Calculated properties

* cubic intermetallic ZrRu2Zn in Fm-3m: DFT-r2SCAN cell volume per atom 15 Å³/atom
* rhombohedral potassium sodium copper arsenide (K2NaCu3As2) in R-3m: DFT-r2SCAN cell volume per atom 23 Å³/atom
* tetragonal cesium actinium telluride (Cs5AcTe8) in I-4: r²SCAN+rVV10 cell volume per atom 48 Å³/atom
* hexagonal scandium chromium carbide (ScCrC2) in P63/mmc: DFT (LDA) cell volume per atom 10 Å³/atom
* orthorhombic sodium silver telluride (NaAgTe) in Pnma: DFT-r2SCAN cell volume per atom 25 Å³/atom
* cubic cesium hexachloropalladate(IV) (Cs2PdCl6) in Fm-3m: r²SCAN+rVV10 cell volume per atom 29 Å³/atom
* Y6Ru2N3 in P4/mmm: r²SCAN+rVV10 cell volume per atom 18 Å³/atom
* Zn2In(BO3)Cl2 in R3: DFT-r2SCAN cell volume per atom 22 Å³/atom